When the reaction O-[C3H9Si]* + AlH3(NMe3) → O-AlH2(NMe3)* + [C3H9Si]H (AlH3(NMe3) = trihydrido(trimethylamine)aluminium) at a full inhibitor layer of (dimethylamino)trimethylsilane (bound by SiMe3(NMe2) + H* → SiC3H9* + C2H7N; 0.7 per nm²) on methyl-functionalized amorphous SiO2 (model of SiOCH) with 2.8 Si-CH3/nm² and 1.4 OH/nm² (1.45 nm² cell, gas at 10 Pa) is calculated with transition-state theory on HSE06-D3(BJ)//r2SCAN+rVV10 (remark: not checked against measurements; an unconfirmed saddle; one patch of a glass that a learned potential made; the slab may have a lower form; with estimated vibrations), the base-10 logarithm of the unimolecular rate constant from the adsorbed state in s⁻¹ at 250 °C is 2.0.
When the reaction Hf(NMe2)4 → HfC8H24N4(H)* (in which the surface's O-H bond parts, with what it took from the surface in brackets; Hf(NMe2)4 = tetrakis(dimethylamido)hafnium) at a full inhibitor layer of butanoic acid (bound by nPrCOOH + OH* → C4H7O2* + H2O; 5.0 per nm²), less one molecule per cell, on amorphous HfO2 with 6.7 OH per nm² (1.19 nm² cell, gas at 10 Pa) is calculated with transition-state theory on ωB97M-V//r2SCAN+rVV10 (remark: not checked against measurements; one patch of a glass that a learned potential made; with estimated vibrations), the base-10 logarithm of the unimolecular rate constant from the adsorbed state in s⁻¹ at 250 °C is -0.3.